Calculated properties

HSE06+D3 gives NaTaI6 [C2/m] (+1% biaxial strain in the (010) plane) a cell volume per atom of 41.4 A^3/atom.

GFN1-xTB (tight binding) gives Si4GeSn3 [P3m1] ((0001) in-plane biaxial strain of +0.8%) an E_strain of 1.051 meV atom⁻¹ and an average in-plane stress (σxx + σyy)/2 (tensile > 0) of 0.873 GPa.